DFT results

Formula  Method  Remark  Result
glassy TaBiHfTiOx (Ta:Bi:Hf:Ti = 47:19:18:16)  r²SCAN+rVV10  a learned potential made the glass  density 7.695 g/cm³; Young's modulus 97.5 GPa; mean coordination of the cations 5.78; mean bond length 2.053 Å; formation energy -2.94 eV/atom
amorphous Ta54Hf46 oxide  r²SCAN+rVV10  a learned potential made the glass  density 8.399 g/cm³; Young's modulus 117 GPa; mean coordination of the cations 6.01; mean bond length 2.030 Å; formation energy -3.32 eV/atom
glassy SnInSiOx (Sn:In:Si = 54:27:19)  r²SCAN+rVV10  a learned potential made the glass  density 5.967 g/cm³; Young's modulus 118 GPa; mean coordination of the cations 5.48; mean bond length 2.033 Å; formation energy -1.98 eV/atom
amorphous Al63Y28Si9 oxynitride with 29% N  r²SCAN+rVV10  a learned potential made the glass  density 3.753 g/cm³; Young's modulus 145 GPa; mean coordination of the cations 4.73; mean bond length 2.002 Å; formation energy -2.79 eV/atom
amorphous Hf67Si27Zr6 oxide  r²SCAN+rVV10  a learned potential made the glass  density 7.073 g/cm³; Young's modulus 106 GPa; mean coordination of the cations 5.63; mean bond length 2.010 Å; formation energy -3.48 eV/atom
glassy In–Ge–Te (15 at.% In, 13 at.% Ge and 72 at.% Te)  r²SCAN+rVV10  a learned potential made the glass  density 5.615 g/cm³; Young's modulus 21.3 GPa; mean coordination 2.92; mean bond length 2.803 Å; formation energy -0.0683 eV/atom
glassy YNbHfOx (Y:Nb:Hf = 45:29:26)  r²SCAN+rVV10  a learned potential made the glass  density 6.201 g/cm³; Young's modulus 113 GPa; mean coordination of the cations 6.38; mean bond length 2.178 Å; formation energy -3.54 eV/atom
amorphous Zn57Ga27In16 oxide  r²SCAN+rVV10  a learned potential made the glass  density 5.765 g/cm³; Young's modulus 100 GPa; mean coordination of the cations 4.52; mean bond length 1.991 Å; formation energy -1.72 eV/atom
glassy TaTiHfOx (Ta:Ti:Hf = 45:37:18)  r²SCAN+rVV10  a learned potential made the glass  density 6.689 g/cm³; Young's modulus 98.8 GPa; mean coordination of the cations 5.67; mean bond length 1.978 Å; formation energy -3.23 eV/atom
glassy BAlSiOx (B:Al:Si = 51:29:20)  r²SCAN+rVV10  a learned potential made the glass  density 2.238 g/cm³; Young's modulus 56.9 GPa; mean coordination of the cations 3.58; mean bond length 1.563 Å; formation energy -2.79 eV/atom
melt-quenched amorphous Co–B (71 at.% Co and 29 at.% B)  r²SCAN  a learned potential made the glass  density 8.129 g/cm³; mean coordination 11.9; mean bond length 2.353 Å; formation energy -0.00385 eV/atom
glassy InZrHfOx (In:Zr:Hf = 80:12:8)  r²SCAN+rVV10  a learned potential made the glass  density 6.916 g/cm³; Young's modulus 113 GPa; mean coordination of the cations 5.80; mean bond length 2.153 Å; formation energy -2.21 eV/atom
glassy HfTaAlOx (Hf:Ta:Al = 75:15:10)  r²SCAN+rVV10  a learned potential made the glass  density 8.876 g/cm³; Young's modulus 150 GPa; mean coordination of the cations 6.29; mean bond length 2.075 Å; formation energy -3.58 eV/atom
amorphous Ge21Sn15Se64  r²SCAN+rVV10  a learned potential made the glass  density 4.614 g/cm³; Young's modulus 19.5 GPa; mean coordination 2.74; mean bond length 2.507 Å; formation energy -0.259 eV/atom
melt-quenched amorphous Co–Zr–B (82 at.% Co, 13 at.% Zr and 5 at.% B)  r²SCAN  a learned potential made the glass  density 8.340 g/cm³; mean coordination 12.2; mean bond length 2.573 Å; formation energy 0.0108 eV/atom
glassy ZrAlNbSiOx (Zr:Al:Nb:Si = 54:21:16:9)  r²SCAN+rVV10  a learned potential made the glass  density 4.728 g/cm³; Young's modulus 124 GPa; mean coordination of the cations 5.79; mean bond length 2.023 Å; formation energy -3.36 eV/atom
glassy Ge–Te–Se (23 at.% Ge, 35 at.% Te and 42 at.% Se)  r²SCAN+rVV10  a learned potential made the glass  density 4.777 g/cm³; Young's modulus 18.0 GPa; mean coordination 2.49; mean bond length 2.504 Å; formation energy -0.0790 eV/atom
glassy As–Sb–Se (7 at.% As, 38 at.% Sb and 55 at.% Se)  r²SCAN+rVV10  a learned potential made the glass  density 5.184 g/cm³; Young's modulus 18.7 GPa; mean coordination 2.55; mean bond length 2.635 Å; formation energy -0.154 eV/atom
glassy indium tin zinc oxide (In₀.₇₃Sn₀.₁₆Zn₀.₁₁O₁.₅₂₅)  r²SCAN+rVV10  a learned potential made the glass  density 6.755 g/cm³; Young's modulus 110 GPa; mean coordination of the cations 5.60; mean bond length 2.137 Å; formation energy -1.76 eV/atom
glassy InSiWOx (In:Si:W = 68:19:13)  r²SCAN+rVV10  a learned potential made the glass  density 6.117 g/cm³; Young's modulus 92.4 GPa; mean coordination of the cations 5.35; mean bond length 2.045 Å; formation energy -2.11 eV/atom
melt-quenched amorphous Fe–B (85 at.% Fe and 15 at.% B)  r²SCAN  a learned potential made the glass  density 7.419 g/cm³; mean coordination 12.2; mean bond length 2.500 Å; formation energy 0.0642 eV/atom
amorphous In74W18Zn8 oxide  r²SCAN+rVV10  a learned potential made the glass  density 6.859 g/cm³; Young's modulus 92.2 GPa; mean coordination of the cations 5.51; mean bond length 2.093 Å; formation energy -1.89 eV/atom
a-(In2O3)0.282(ZnO)0.474(SnO2)0.244  r²SCAN+rVV10  a learned potential made the glass  density 6.467 g/cm³; Young's modulus 105 GPa; mean coordination of the cations 5.22; mean bond length 2.091 Å; formation energy -1.71 eV/atom
glassy TaSiOx (Ta:Si = 69:31)  r²SCAN+rVV10  a learned potential made the glass  density 5.957 g/cm³; Young's modulus 84.7 GPa; mean coordination of the cations 5.09; mean bond length 1.862 Å; formation energy -3.00 eV/atom